GeTeSe in Pna21 by HSE -> calculated least direct gap 1.55 eV, calculated band gap with spin-orbit coupling 1.29 eV
triclinic Y₇CmSi₈O₂₈ in P1 by r²SCAN (remark: the magnetic order is undecided) -> largest atomic moment 6.35 μB, magnetisation 0.14 T, lead of parallel spins over the best other order 0.0 meV per magnetic atom
cubic LiAg₃O₄ in P-43n by r²SCAN -> calculated band gap 0.00 eV
tetragonal Mg₂Ir₅ZnB₂ in P4/mbm, (210) surface by r²SCAN -> surface energy 2.12 J/m2
tetragonal CoIr₆Al in P4/mmm, (112) surface by r²SCAN (remark: on (112), O next to Al and Ir, H to Ir) -> energy of H2O's fragments side by side in r2SCAN -0.56 eV
potarite (PdHg) in P4/mmm by r²SCAN -> shear modulus 36 GPa, Young's modulus 100 GPa
monoclinic Ba₂V₂O₇ in C2/m, (11-1) surface by r²SCAN -> surface energy 0.47 J/m2
trigonal Zn₂AuRe₂SbO₁₄ in P-31c by r²SCAN+rVV10 -> density 6.51 g/cm³, energy above competing phases 75 meV/atom, cohesive energy 4.67 eV/atom
ScSiTe3 in R-3 by r²SCAN+rVV10 -> energy of formation -0.81 eV/atom
trigonal LiPt₅Cu₃ in P-3m1 by r²SCAN -> density 15.70 g/cm³, energy above competing phases 34 meV/atom, cohesive energy 4.90 eV/atom, states at Fermi level 0.49 per eV per atom
orthorhombic Ti₂V₃CrB₂C₄ in Pmmn by r²SCAN -> energy of formation -0.74 eV/atom
LaO in P-3m1 by r²SCAN -> density 7.27 g/cm³, energy above competing phases 42 meV/atom, cohesive energy 6.41 eV/atom, states at Fermi level 0.44 per eV per atom
orthorhombic La₃VO₇ in Pnma by r²SCAN -> energy of formation -3.42 eV/atom
BaAu2SnSe4 in P-421c, (001) surface by r²SCAN -> ionization energy 5.92 eV
triclinic CuPt₇Sn₈Te₈ in P1, (101) surface, slab: large by RPBE -> adsorption energy of O by RPBE 0.63 eV, adsorption energy of CO by RPBE -0.61 eV, adsorption energy of O less that of CO by RPBE 1.24 eV
Mo5OsSi12 in C2/m, compare: mixture by LDA -> volume in LDA 12.99 Å³ per atom, formation energy in LDA -0.521 eV per atom